r2SCAN on r2SCAN+rVV10 geometries predicts that reacted B2H6 (rearranged) on monoclinic HfO2(001) after fluorination, with 7.6 F atoms/nm² in bridge sites (adsorbed at an areal density of 0.95/nm²) (remark: one of several forms of this termination; the surface is metastable, as it has a lower form; other products may be lower) has a shift of the vacuum level by the adsorbate (relative to the adsorbate-free surface) of 0.41 eV. r2SCAN on r2SCAN+rVV10 geometries predicts that intact adsorbed acetic acid on fluorinated anatase TiO2(101), with 5.2 terminal F and 5.2 bridging F per nm² (coverage 0.86 per nm²) has a shift of the vacuum level by the adsorbate (relative to the adsorbate-free surface) of -0.98 eV.